First-principles data

Crystal  Symmetry  System  Functional  Remark  Result
OH-terminated amorphous SiO2 (4.1 OH/nm²)  -  reaction O-H* + HfCl4 → O-HfCl3* + HCl (first ligand exchange), 1.45 nm² cell  r²SCAN+rVV10  this method missed its lab check on barriers; one patch of a glass that a learned potential made; the reference surface relaxed to a lower form  activation barrier relative to the adsorbed state 0.58 eV; TS energy vs. separated reactants -0.67 eV; ΔE‡_rev (adsorbed products) 0.28 eV; overall barrier height, largest energy difference between any state and a later, higher one, counting desorption 0.68 eV
Cl interstitial defect in amorphous Ga2O3  -  charge -1, as a chloride ion, with Cl bonded to Ga at 2.30 Å  DFT-r2SCAN  a learned potential made the glass  harmonic wavenumber of the highest localised defect vibration (host immobilised) 259 cm^-1; net atomic charge of that Cl from Bader analysis -0.65 e
ZB GaN containing 25% lutetium (cation basis)  -  stress-free, one quasi-random Ga36Lu12N48 cell  DFT-PBEsol  not checked against measurements  cell parameter a 4.644 Å
HfCoAs  Pnma  r2SCAN structure, axes b < a < c  LAK  its Fermi surface is small, so slight doping could change this greatly  Fermi velocity averaged over the Fermi surface 2.55 ×10⁵ m/s
isolated neutral Cl–K diatomic system  -  lowest electronic state found  scalar-relativistic r²SCAN  -  energy of the second-lowest electron configuration found relative to the lowest at r = 1.4 Å 0.23 eV; energy of the second-lowest electron configuration found relative to the lowest at r = 1.5 Å 0.85 eV
NiSi2/AlN/NiSi2 stack in short circuit ((0001)-oriented wurtzite film, Si-terminated (111) electrodes)  -  8 cation planes thick, fluorite-type NiSi2 strained to fit the film, abrupt single-domain model  r²SCAN+rVV10  not checked against measurements; the electrode is strained by up to 5.8%; an electrode reconstructed  out-of-plane electric field E_z inside the film (negative if antiparallel to P) 5.8 MV/cm
anatase cell of 16 TiO2 units with 1 of its titanium atoms replaced by zirconium  -  stress-free, space group P-4m2, the ideal anatase cell's axes a ≤ b  DFT (LDA)  the same calculation in r2SCAN+rVV10 missed its lab check  soft-mode frequency along the a axis 240 cm^-1; wavenumber of the soft transverse optical phonon polarised along b 240 cm^-1; soft TO mode frequency for E ∥ c 333 cm^-1; relative contribution of the soft mode to the lattice dielectric constant along a 0.57; soft-mode dielectric strength normalised to the sum over all polar phonons (E ∥ b) 0.57; soft-mode dielectric strength normalised to the sum over all polar phonons (E ∥ c) 0.58
pristine ruthenium (0001) substrate  -  surface Ru atom (bonded to 9 Ru, and to F of the adsorbate; level with the adsorbate-free surface's top heavy atom; one of 3 alike) beside adsorbed atomic F, coverage 0.99 per nm²  PBEsol ΔSCF on r²SCAN+rVV10 geometries  its lab check passed, but had no case like this  BE(Ru 3d5/2) relative to the Fermi edge with single-line experimental calibration 279.76 eV; XPS chemical shift of Ru 3d5/2 from the substrate component -0.23 eV